Calculated properties

When As1 Sc1 Te1 Y1 in Cm is calculated with rev-vdW-DF2 (remark: doubtful: it includes the strain energy of another functional's geometry), the formation energy from the elements is -1.45 eV/atom.